We ran r2SCAN+SOC on AlBNP [Pmm2, No. 25] and found that its density of states within about 0.2 eV of the Fermi level is 0.150 states/eV per atom and its mean Fermi velocity is 8.993 10⁵ m/s.

When TaSnSSe3 [P3m1] (+3% shear strain between [11-20] and [1-100]) is calculated with HSE06+D3(BJ), the density of states within about 0.2 eV of the Fermi level is 0.272 states/eV per atom, the energy relative to the unstrained cell is 3.057 meV/atom and the shear stress is 1.584 GPa.

When ZrTaNiSi₃ [Amm2, No. 38] is calculated with DFT-r2SCAN, the density of states within about 0.2 eV of the Fermi level is 0.492 states/eV per atom.

We ran HSEsol on Zr₂In [I4/mmm, No. 139] and found that its density of states within about 0.2 eV of the Fermi level is 0.783 states/eV per atom and its mean Fermi velocity is 4.372 10⁵ m/s.

We ran r2SCAN+rVV10 on Cu3Ag [I4/mmm] and found that its density of states within about 0.2 eV of the Fermi level is 0.280 states/eV per atom and its mean Fermi velocity is 11.49 10⁵ m/s.

We ran DFT-PBEsol on A15 V3Sn [Pm-3n] (-0.5% biaxial strain in the (001) plane) and found that its density of states within about 0.2 eV of the Fermi level is 1.564 states/eV per atom, its energy relative to the unstrained cell is 0.258 meV/atom and its mean in-plane stress, positive in tension is -0.795 GPa.

When MnGa₂Al₆ [P6̄2m, No. 189] is calculated with r2SCAN+rVV10, the density of states within about 0.2 eV of the Fermi level is 0.321 states/eV per atom.

When MgTiPd₂ [Fm3̄m, No. 225] is calculated with rVV10, the density of states within about 0.2 eV of the Fermi level is 0.907 states/eV per atom and the mean Fermi velocity is 3.609 10⁵ m/s.